Simulation summary

We ran PBEsol on the (100) facet of tetragonal RbLi₂F₃ (I4/mmm, no. 139) (3.8-Å-thick slab) and found that its electron affinity is 1.12 eV. We ran rev-vdW-DF2 on Pt substituting for Cu in ScNiCu (I4mm) (1 in 9) and found that its density of states within about 0.4 eV of the Fermi level is 0.708 states/eV per atom. We ran PBEsol+U on a Bi substitutional on Se (site 1 of 4) in rhombohedral Zn₃Al₂Se₆ (R3, no. 146) (1/24 substitution) and found that its net spin moment of the cell is 0.978 μB and its largest spin moment on one atom is 0.331 μB. When monoclinic CoPt₃Ni₂ (C2/m, no. 12) is calculated with SevenNet-l3i5 (machine-learned potential), the shear modulus (Hill average) is 79.84 GPa, the Young's modulus (Hill average) is 213.5 GPa, the Poisson's ratio (Hill average) is 0.337, the longitudinal speed of sound in a polycrystal is 4.541 km/s, the transverse speed of sound in a polycrystal is 2.253 km/s and the elastic Debye temperature is 316.9 K. When monoclinic Ba₃SrN₂FBr (Pm, no. 6) is calculated with HSE06, the energy of mixing from Ba4N2FBr and Sr4N2FBr in the R-3m structure is 8.515 meV/atom. We ran optPBE-vdW on a S substitutional on O in scrutinyite (PbO₂) (1/16 substitution) (remark: doubtful: it includes the strain energy of another functional's geometry) and found that its substitution energy is 2.28 eV. When the (110) facet of polar orthorhombic ZrO₂ (3.6-Å-thick slab) is calculated with r2SCAN+D3(BJ)-ATM, the electron affinity is 2.19 eV. As measured, ZrO2 (phase not stated) has an electron affinity of 2.5 eV. When trigonal EuCd₂Sb₂ (P3̄m1, no. 164) is calculated with HSE06 (remark: doubtful: it includes the strain energy of another functional's geometry), the formation energy is -0.62 eV per atom. When SrNi3 (R-3m) is calculated with PBEsol+DMFT, the calculated band gap is 0.00 eV. We ran rev-vdW-DF2 on Hf2Zr3SSe9 (Cm) (remark: doubtful: the gap is so narrow that the bands may be inverted) and found that its hole mass (harmonic mean over directions) is 0.543 m_e. When the neutral O interstitial in tetragonal ThP₂S₆ (P4₂/m, no. 84) (36 atoms per supercell, pure elements as reference) is calculated with HSE06, the formation energy is -2.25 eV. When a slab model of the (110) surface of PtAg (approximately 8 Å thick, {100} in cubic notation, with copper replacing the outermost silver) is calculated with r²SCAN, the work function is 5.01 eV. We ran r²SCAN on an O substitutional on N (next to 4 V and 2 W) in orthorhombic V₂W₂CN₃ (Fmm2, no. 42) (1/9 substitution) and found that its density of states within about 0.4 eV of the Fermi level is 0.395 states/eV per atom. When the (110) facet of half-Heusler ScPtSn (6.7-Å-thick slab) is calculated with BEEF-vdW, the work function is 4.23 eV. When the (110) surface of TiVCrMn (P4mm) (10.2 Å film) is calculated with HSE12s, the work function is 4.81 eV. We ran HSE06 on the (100) facet of orthorhombic Ti₃Ta (Imm2, no. 44) (4.2-Å-thick slab) (remark: doubtful: it includes the strain energy of another functional's geometry) and found that its surface energy is 2.13 J/m². When a S substitutional on O (site 1 of 3) in trigonal Ba₅Co₅O₁₄ (P3̄m1, no. 164) (1/14 substitution) is calculated with r2SCAN+rVV10, the substitution energy is 1.79 eV. We ran MS0 on an In substitutional on Au in tetragonal Pt₃Au (P4/mmm, no. 123) (25% In-doped) (remark: doubtful) and found that its density of states within about 0.4 eV of the Fermi level is 1.051 states/eV per atom. When Cr3NAs (I4/mcm) is calculated with PBEsol (remark: doubtful), the elastic constant C13 is 102.4 GPa, the elastic constant C33 is 425.0 GPa, the elastic constant C44 is 103.1 GPa, the largest spin moment on one atom is 1.321 μB, the Poisson's ratio (Hill average) is 0.258 and the longitudinal speed of sound in a polycrystal is 7.132 km/s. When the (11-20) surface of CdHgZn3Te5 (R3m) (6.6 Å film) is calculated with HSE06, the surface energy is 0.23 J/m². When cubic CuCdBi (F4̄3m, no. 216) is calculated with BLYP, the volume is 24.5 Å³ per atom. When the (112̄0) facet of rhombohedral PbSnSe₂ (R3̄m, no. 166) (8.5-Å-thick slab) is calculated with PBEsol, the calculated band gap is 0.67 eV. When Ga substituting for Hf in 1T-HfSe2 (P-3m1) (11.1% Ga) is calculated with r2SCAN+D3(BJ), the calculated widest gap near the Fermi level is 0.456 eV and the calculated gap between filled and empty levels is 0.000 eV. When HfSe2 (P-3m1) is measured, the band gap is 1.13 eV (n-type). We ran PBEsol on tetragonal LaTiAlGe₂ (I4̄m2, no. 119) and found that its elastic constant C33 is 148.9 GPa, its elastic constant C44 is 44.94 GPa, its Poisson's ratio (Hill average) is 0.266, its longitudinal speed of sound in a polycrystal is 5.170 km/s, its transverse speed of sound in a polycrystal is 2.917 km/s and its elastic Debye temperature is 357.6 K.